DFT results

Calculations on the (101) surface of Zn2GeTe4 (I-42m) (10.6 Å film) with WC (remark: doubtful: it includes the strain energy of another functional's geometry) yield a surface energy γ of 0.33 J/m².
With LDA, we obtain for an orthorhombic ZrSbSe(100) slab (Immm) (9.4 Å thick layer) (remark: doubtful: it includes the strain energy of another functional's geometry) a surface energy γ of 1.26 J/m².
Calculations on monoclinic MoTiSi4 (C2/m) with HSE06 (remark: doubtful: it includes the strain energy of another functional's geometry) yield an E_f of -0.35 eV atom⁻¹.
With HSE12s, we obtain for neutral antisite Al on the Ga sublattice (Al_Ga) (site 3 of 5) in orthorhombic AlGa7Sb8 (Pmm2) (cell size N_atoms = 32) a calculated largest E_g near the Fermi energy of 1.027 eV and a calculated HOMO-LUMO energy gap ΔE_HL of 1.027 eV.
With RS-DDH, we obtain for monoclinic GaIn2N3 (Cc) a calculated largest E_g near the Fermi energy of 1.248 eV and a calculated HOMO-LUMO energy gap ΔE_HL of 1.248 eV.
With r²SCAN, we obtain for a tetragonal SnIn2ZnSb4(100) slab (I-42m) (12.8 Å thick layer) an average nearest-neighbor distance ⟨d_NN⟩ of 2.744 Å, a slab thickness between the outermost nuclei of 13.11 Å and a shortest interatomic distance of 2.666 Å.
With PBEsol, we obtain for Zr2Rh2SbAs (P-4m2) a bulk elastic modulus of 157 GPa.
With PBEsol, we obtain for a (10-10)-oriented slab of Cd2MgS3 (around 10 Å thick, {211} surface in the parent cubic setting, substitutional Hg on the outermost Cd sites) an E_vac − E_CBM of 4.98 eV.
With HSE06, we obtain for an orthorhombic WYN3(010) slab (Pmc2_1) (11.8 Å thick layer) an average nearest-neighbor distance ⟨d_NN⟩ of 1.934 Å, a slab thickness between the outermost nuclei of 10.37 Å and a shortest interatomic distance of 1.792 Å.
With SevenNet-0 (machine-learned potential), we obtain for a hexagonal V3Ag2S6Te(10-10) slab (P-62m) (14.1 Å thick layer) a surface energy γ of 0.65 J/m².
Calculations on Zn4As5P3 (P1) with PET-OMat-S+D3(BJ) (machine-learned potential) yield a transverse elastic wave velocity in the polycrystal of 2.806 km s⁻¹ and a Debye temperature from elastic constants of 331.7 K.
With HSE06, we obtain for HfAuN (Pmmn) (remark: doubtful: it includes the strain energy of another functional's geometry) an E_f of -1.13 eV atom⁻¹.